DFT results

compound, symmetry, system, theory, remark, result
monoclinic Ag2P2O7, C2/m, "neutral vacant O site (VO) (site 3 of 3), 33-atom cell", BLYP, -, mean density of states in a window of roughly ±0.4 eV centred on E_F 0.320 states/eV per atom
monoclinic intermetallic TiWAl6, C2/m, "neutral Ti on the Al site (TiAl) (next to 8 Al, 1 Ti and 3 W), 24-atom cell", LAK, -, mean density of states in a window of roughly ±0.4 eV centred on E_F 0.367 states/eV per atom
rhombohedral zirconium tin sulfide (Zr4SnS8), R-3m, "neutral Zr self-interstitial (Zr_i), 26-atom cell", DFT-PBEsol, -, mean density of states in a window of roughly ±0.4 eV centred on E_F 0.443 states/eV per atom
Mo4NiCuAl10, Pmmm, -, optPBE-vdW, -, mean density of states in a window of roughly ±0.4 eV centred on E_F 0.461 states/eV per atom
tetragonal intermetallic Hf2Pd9Bi, P4/mmm, "neutral interstitial C (C_i), 24-atom cell", TM, -, mean density of states in a window of roughly ±0.4 eV centred on E_F 0.421 states/eV per atom
monoclinic Pd2AsSe, P21/c, -, rSCAN, -, mean density of states in a window of roughly ±0.4 eV centred on E_F 0.461 states/eV per atom
monoclinic intermetallic Ir3PtCu4, C2/m, "Ir-site Ag (AgIr) (next to 8 Cu, 2 Ir and 2 Pt), 8.33% Ag", HISS, -, mean density of states in a window of roughly ±0.4 eV centred on E_F 0.532 states/eV per atom
Ta5Si3, Fmmm, "Sn substituting for Si (site 1 of 3), 1 in 12", r2SCAN+rVV10, -, mean density of states in a window of roughly ±0.4 eV centred on E_F 0.340 states/eV per atom
rhombohedral hafnium titanium carbide (Hf4Ti4C5), R3m, -, r2SCAN+SOC, "doubtful: the average over energy may be far from the value at the Fermi level itself, and can even change the other way", mean density of states in a window of roughly ±0.4 eV centred on E_F 0.436 states/eV per atom
tetragonal intermetallic W3MoCu2Al10, P4/mmm, "Al-site Ge (GeAl) (next to 6 Al, 2 Cu, 1 Mo and 3 W), 1 in 20", DFT-PBEsol, -, mean density of states in a window of roughly ±0.4 eV centred on E_F 0.242 states/eV per atom
rhombohedral lithium strontium iridium oxide (LiSr3IrO6), R-3c, -, DFT-PBEsol, -, mean density of states in a window of roughly ±0.4 eV centred on E_F 0.398 states/eV per atom; DOS spin polarization near E_F -47.29 %; largest local magnetic moment (spin contribution) 0.895 μ_B
tetragonal magnesium ruthenium germanide (MgRu2Ge2), I4/mmm, "Mg-site Mn (MnMg), 1 in 5", DFT-PBEsol, -, mean density of states in a window of roughly ±0.4 eV centred on E_F 0.413 states/eV per atom; DOS spin polarization near E_F -10.03 %; net spin magnetic moment per cell 4.835 μ_B; largest local magnetic moment (spin contribution) 4.394 μ_B
monoclinic copper nickel tin antimonide (CuNi3Sn2Sb), Cm, "neutral Ni on the Sn site (NiSn) (6-fold site), 35-atom cell", DFT-PBEsol, -, mean density of states in a window of roughly ±0.4 eV centred on E_F 0.589 states/eV per atom
cubic intermetallic Ir7Co, Fm-3m, "Co-site Al (AlCo), 1 in 4", DFT-HSE06, -, mean density of states in a window of roughly ±0.4 eV centred on E_F 0.534 states/eV per atom; DOS spin polarization near E_F -7.97 %; net spin magnetic moment per cell 8.921 μ_B; largest local magnetic moment (spin contribution) 2.444 μ_B
IrRhNiAl3, P3m1, "neutral Ir vacancy, 36-atom cell", DFT (LDA), -, mean density of states in a window of roughly ±0.4 eV centred on E_F 0.453 states/eV per atom
trigonal titanium palladium germanide (TiPdGe), P31m, "Ti-site vanadium, 1 in 9", DFT-HSE06, -, mean density of states in a window of roughly ±0.4 eV centred on E_F 0.383 states/eV per atom